Calculated properties

## GaRh3Sc2 (P-3m1, no. 164)
HSE06 results
remark: doubtful: it includes the strain energy of another functional's geometry
E_f: -1.2 eV/atom